First-principles data

Formula; Case; Theory; Remark; Result
SiO₂(101) (α-cristobalite, 4.9 single silanols/nm²); band of the O-H stretch of hydrogen-bonded OH bonded to Si (one mode per cell) at the reacting site after the step O-H* + RuCp2 → O-Ru(C5H5)* + CpH, in-plane cell area of 1.6 nm²; rev-vdW-DF2; the product may have lower forms; mean length of the bonds involved in the stretch 0.990 Å
β-phase Si₃N₄ (0001) surface with areal densities of 6.0 NH₂/nm² and 6.0 NH/nm²; "band of the Si-N stretch of NH2 bonded to Mo and Si (mixed with the motion of the slab's own bonds; one mode per cell) at the reacting site after the step Mo(CO)6 → Mo(CO)5* + CO, in-plane cell area of 1.5 nm²"; rev-vdW-DF2; the product may have lower forms; mean length of the bonds involved in the stretch 1.787 Å
Si(100)-(2×1) with the dangling bond of each dimer atom saturated by F; band of the Si-F stretch of F bonded to Si (8 modes per cell), in-plane cell area of 1.2 nm²; DFT (PBEsol); -; mean length of the bonds involved in the stretch 1.614 Å
AlN(10-10), with one NH2 on each top Al and one H on each top N; band of the symmetric N-H stretch of weakly hydrogen-bonded NH2 bonded to Al (3 modes per cell) at the reacting site before the step N-H* + Hf(NEtMe)4 → N-Hf(NEtMe)3* + HNEtMe, 0.9 nm² cell; DFT (PBEsol); -; mean length of the bonds involved in the stretch 1.029 Å
fluorinated MgO(111), with 13.1 bridging F per nm²; "band of the antisymmetric Mg-F stretch of F bonded to three Mg (mixed with the motion of the slab's own bonds; 15 modes per cell), in-plane cell area of 0.9 nm²"; r2SCAN+rVV10; -; "mean length of the bonds involved in the stretch 1.962 Å; longitudinal Cartesian force constant between the bonded atoms 4.8 eV/Å²"
chlorinated α-Al2O3(0001), with 5.1 terminal Cl and 5.1 bridging OH per nm²; "band of the antisymmetric Al-O stretch of OH bonded to three Al (mixed with the skeletal bend at OH bonded to three Al; motion of the slab's own bonds; 7 modes per cell), in-plane cell area of 1.4 nm²"; DFT (PBEsol); -; mean length of the bonds involved in the stretch 1.850 Å